Calculated properties

β-trisilicon tetranitride, Si-site Hg, charge +1, spin 3/2, about C1 symmetry, nucleus: N with 2 Si at 1.74 Å and 1 Hg at 2.13 Å, with the most spin by HSE06 (remark: the ground state is unsure) → isotropic hyperfine parameter A_iso of ¹⁴N 11.2 MHz, axial part b of the ¹⁴N hyperfine interaction (A∥ = a_iso + 2b) 11.6 MHz, ¹⁴N NQCC 3.98 MHz, η 0.25, N↑ − N↓ in the atom's Voronoi cell 0.794 electrons, spin-up minus spin-down s occupation in the atom's PAW sphere 0.022 electrons